DFT results

| Formula | Space group | System | measured | Theory | Remark | Result |
|---|---|---|---|---|---|---|
| orthorhombic HgCdPBr | Pmm2 | under 8 GPa pressure | - | PBE+SOC | - | computed direct band gap 1.595 eV |
| trigonal GaIn5P6 | P31m | - | - | PBEsol | - | formation energy per atom -0.23 eV/atom |
| KLaTi2O6 | Amm2 | - | - | PBEsol | - | formation energy per atom -3.14 eV/atom |
| CuGaPCl | R3m | +4.5% uniaxial strain along [0001], other dimensions held | - | PBE | - | average nearest-neighbor distance 2.331 Å; d_min(P–first shell) 2.219 Å; maximum distance from P to its first-shell neighbors 2.342 Å |
| Co2GeSi | P21 | - | - | PBE0 | doubtful: the step to a band edge, which was taken from another method's bands, may not hold here | computed bandgap 0.65 eV |
| tetragonal RuTiPb2O6 | P4/mmm | - | - | MACE-MPA-0 (machine-learned potential) | - | B0 177 GPa |
| GeBiSb3Te7 | P3m1 | +3% biaxial strain in the (0001) plane | - | rev-vdW-DF2 | - | V/N 32.9 Å³ per atom |
| Mg2Pb | Fm-3m | - | shear modulus = 28.4 GPa (Voigt average from measured stiffnesses), Young's modulus = 68.2 GPa, C11 = 71.7 GPa, C12 = 22.1 GPa, C44 = 30.9 GPa | r2SCAN+D3(BJ) | - | G_VRH 33.13 GPa; Hill-averaged Young's modulus 79.68 GPa; stiffness matrix element C11 82.71 GPa; stiffness matrix element C12 25.63 GPa; stiffness matrix element C44 36.59 GPa |
| tetragonal ReWO6 | P4/mmm | shear strain of +2.4% between the [001] and [100] directions | - | PBE | - | average nearest-neighbor distance 1.899 Å; d_min(O–first shell) 1.887 Å; maximum distance from O to its first-shell neighbors 1.929 Å |
| rhombohedral AlGaAsSb | R3m | - | - | PBE+D3(BJ) | without LO-TO splitting | top zone-centre optical mode 326 cm⁻¹ |
| monoclinic Al2GaN3 | Pm | +0.5% strain applied along the [010] axis | - | PBE | - | V/N 11.0 Å³ per atom |
| LiAlHf2O6 | Pmm2 | - | - | r2SCAN | - | average electron effective mass 0.51 m₀ |
| trigonal LaLi3PAs | P3m1 | - | - | SevenNet-0 (machine-learned potential) | without LO-TO splitting | top zone-centre optical mode 381 cm⁻¹ |
| LaCuZr2O6 | P4/mmm | - | - | PBEsol | - | harmonic mean of the directional hole effective masses 3.028 m₀ |
| hexagonal ZrSiC2 | P6_3mc | -2.4% (0001) biaxial strain | - | PET-OMAD-S+D3(BJ) (machine-learned potential) | - | V/N 12.5 Å³ per atom |
| monoclinic Ni3RuGe3Si | Pm | - | - | SevenNet-0 (machine-learned potential) | doubtful: it relaxed to a cell whose proportions differ from the given one's by over 8% | B0 147 GPa |